Computed values

[HSE06+D3(BJ)] Se5S3 [P1] (remark: doubtful: it includes the strain energy of another functional's geometry): ΔH_mix from the C2/c end members Se and S = 30.74 meV per atom